DFT results

r2SCAN+rVV10 run on (1 0 0)-oriented polar orthorhombic zirconium oxide surface, d_slab = 5.3 Å (remark: doubtful: the cells may differ in a second way, such as a distortion that only some of them made, so their differences needn't come from the stated change) finished: E_surf = 1.56 J m-2 [experimental value: ZrO2 (phase not stated): mean surface energy = 0.6 J/m²]